diamond cubic Si (Fd-3m), interstitial Rh, in its lowest form at each charge by HSE06 (remark: a charge isn't stable at this strain) -> E_v-referenced +1/0 charge-state transition energy at -2% biaxial strain in the (001) plane, most favourable orientation -0.026 eV, E_v-referenced +1/0 charge-state transition energy at +2% biaxial strain in the (001) plane, most favourable orientation -0.032 eV